Calculated properties

Compound	Case	Theory	Remark	Result
a free-standing (110) film of 8 cation layers cut from polar orthorhombic (Pca21) ZrO2	polar axis c, with 5 H2O taken up on each face per 37 Å² cell	one-shot HSE06 on r²SCAN+rVV10 orbitals and geometries	the same calculation in r2SCAN+rVV10 missed its lab check	surface energy (mean of both faces, relative to the crystal and free H2O at 0 K) -0.69 J/m2; energy change from the bare film (per H2O taken up, negative if favorable) -1.029 eV
a free-standing (001) film of 6 cation layers cut from monoclinic (P21/c) HfO2	with 2 H2O taken up on each face per 26 Å² cell	r²SCAN on r²SCAN+rVV10 geometries	the same calculation in r2SCAN+rVV10 missed its lab check	surface energy (mean of both faces, relative to the crystal and free H2O at 0 K) -0.08 J/m2; energy change from the bare film (per H2O taken up, negative if favorable) -1.523 eV
a free-standing (111) film of 5 cation layers cut from polar orthorhombic (Pca21) Hf0.5Zr0.5O2	polar axis c, Hf and Zr in alternate planes, with 1 × (O replaced by N on the positive face and H⁺ added on the negative face) per 45 Å² cell	r²SCAN+rVV10	not checked against measurements	surface energy (mean of both faces, relative to the crystal and free NH3 and H2O at 0 K) 1.81 J/m2; energy relative to the bulk monoclinic (P21/c) phase and free NH3 and H2O at 0 K 550.6 meV per cation; energy of the crystal that it was cut from relative to the bulk monoclinic (P21/c) phase 38.7 meV per cation; energy change from the bare film (per pair of charges put on the faces, taking up NH3 and giving off H2O, negative if favorable) 0.819 eV